Simulation summary

Q: What does WC give for a (100) slab of In3AsSb2 (I-4m2, no. 119) (4.5 Å film)?
A: The EA is 3.9 eV.

Task: estimate the PBE result for a 2D slab of MnCl3 (P3_212, no. 153) (2 layers) (remark: not the ground state).
Answer: EA 6.2 eV

Q: What does SCAN give for a (001) film of SiO2 (about 9 Å thick, with Se for the outermost O)?
A: The EA is 4.0 eV.

Q: What does PBEsol+D3 give for a (010) slab of CaMgC4 (Cm, no. 8) (3.7 Å film)?
A: The EA is 3.6 eV.

Task: estimate the HSE06@PBE result for a sheet of As2S3 (P21/c) (2 layers).
Answer: EA 3.7 eV

Task: estimate the PW91 result for a (111) slab of vacancy-ordered double perovskite K2PtBr6 (12.2 Å film).
Answer: EA 5.1 eV

Task: estimate the LDA result for a (010) slab of GeSe2O6 (P2_1/c, no. 14) (7.0 Å film).
Answer: EA 4.4 eV

Q: What does LDA give for a (010) slab of In2Al2N3As (Cm, no. 8) (5.3 Å film)?
A: The EA is 4.8 eV.

Q: What does HSE06@PBE give for a (10-10) slab of LaYO3 (R32, no. 155) (3.5 Å film)?
A: The EA is 1.5 eV.

Task: estimate the PBEsol result for a 2D slab of ordered HfS1.5Se0.5.
Answer: EA 5.1 eV

Q: What does PBE give for a (11-20) slab of ordered Sn0.25Si0.75 (P3m1, no. 156) (6.0 Å film, hydrogen-capped)?
A: The EA is 3.0 eV.

Task: estimate the LDA result for a 2D slab of BiSb3Te6 (Pm, no. 6) (2 layers).
Answer: EA 4.6 eV

Q: What does HSE06 give for a (11-20) film of KCaCO3F (about 8 Å thick)?
A: The EA is 1.6 eV.

Q: What does LDA give for a 2D slab of ordered Sn0.5Ge0.5Se (Pmc2_1, no. 26) (2 layers) (remark: doubtful)?
A: The EA is 3.6 eV.

Q: What does HSE06@PBE give for a 2D slab of rhombohedral SbI3 (1 layer)?
A: The EA is 3.7 eV.

Task: estimate the r2SCAN result for a 2D slab of InSbSe3 (remark: doubtful).
Answer: EA 4.5 eV

Q: What does optB88-vdW give for a 2D slab of ordered Hf0.25Zr0.75S2 (P-3m1, no. 164) (2 layers)?
A: The EA is 5.4 eV.

Q: What does PBEsol+D3(BJ) give for a sheet of BiSbSeTe2 (P2/m) (2 layers)?
A: The EA is 4.5 eV.

Task: estimate the LDA result for a (110) slab of double perovskite Cs2AgInF6 (9.6 Å film).
Answer: EA 4.4 eV

Q: What does r²SCAN+D3(BJ) give for a 2D slab of Sb2Te3 (under -2% of biaxial strain in its plane)?
A: The EA is 3.9 eV.

Q: What does PBE+D3(BJ) give for a (11-20) slab of InGaAlAs3 (P3m1, no. 156) (8.2 Å film)?
A: The EA is 3.9 eV.

Q: What does PBEsol give for the (001) surface of NaMgAs (P4/nmm) (14.4 Å film)?
A: The EA is 2.1 eV.

Task: estimate the r2SCAN result for a (110) slab of B1 SrS (16.9 Å film).
Answer: EA 1.8 eV

Q: What does PBEsol give for a (100) slab of InGaTe5 (I-4, no. 82) (15.9 Å film)?
A: The EA is 4.5 eV.

Q: What does PBE give for a (11-20) slab of Hg2PBr (R3m, no. 160) (8.7 Å film)?
A: The EA is 4.1 eV.

Q: What does HSE06@PBE give for the (110) surface of zinc-blende GaP (F-43m) (5.8 Å film)?
A: The EA is 4.8 eV.
Measurements on it find an electron affinity of 3.45 eV (single crystal, (110) face, cleaved surface, approximate preliminary value, photoemission).

Q: What does PBEsol give for a 2D slab of MgSn3O4 (remark: doubtful)?
A: The EA is 2.8 eV.

Task: estimate the HSE06@PBE result for the (10-10) surface of 4H-SiC (P63mc) (5.3 Å film, hydrogen-capped).
Answer: EA 1.5 eV

Q: What does LDA give for a (100) slab of ordered In0.25Ga0.25Al0.5N (I-4, no. 82) (11.3 Å film)?
A: The EA is 4.7 eV.

Task: estimate the PBE result for a (001) slab of perovskite BaZrS3 (14.1 Å film).
Answer: EA 4.6 eV

Task: estimate the rev-vdW-DF2 result for a 2D slab of ordered W0.5Mo0.5O3 (Pm, no. 6) (1 layer) (remark: doubtful).
Answer: EA 7.8 eV

Task: estimate the PBE+D3(BJ) result for a 2D slab of CdCl2 (R-3m, no. 166) (4 layers).
Answer: EA 4.4 eV